CaAuAs, (11-20) film, about 11 Å thick (on the ordered crystal's own axes), with P for the outermost As
functional: DFT-r2SCAN
WF: 3.86 eV

NiCo₄V (space group C2/m)
functional: SevenNet-0 (machine-learned potential)
K0: 163 GPa

Zn₄Rh₆SrBa (space group P6/mmm)
functional: r2SCAN+SOC
E_form: -0.36 eV atom⁻¹

TaNb5Se24I2 (space group Cccm)
functional: DFT-PBEsol
K0: 22 GPa